First-principles data

At the r2SCAN+rVV10 level, the AlP(111)A (F4̄3m)/MgBr₂(0001) (P3̄m1) interface, coincidence cell 2 shows a work of separation per unit area of 0.274 J m⁻², a shortest interatomic distance across the interface of 3.19 angstrom and an interface dipole of 0.731 eV. At the r2SCAN+rVV10 with HSE06 band edges level, AlGaAs₂(100) (P4̄m2) [zincblende (110)]/HfS₂(0001) (P3̄m1) shows a VBM of AlGaAs₂ relative to HfS₂ of 1.18 eV and a CBM of AlGaAs₂ relative to HfS₂ of 1.09 eV.